First-principles data

* trigonal Hf3Nb3C4 [P3m1], 16 GPa: GGA-PBEsol volume per atom 12.9 Å³/atom
* rhombohedral Na2CdSe2O6 [R-3m]: r²SCAN volume per atom 14.6 Å³/atom